Computed values

| formula | symmetry | functional | computed minimum vertical band gap [eV] |
|---|---|---|---|
| triclinic C18H4Br4N4S4 | P-1, no. 2 | SCAN0 | 2.965 |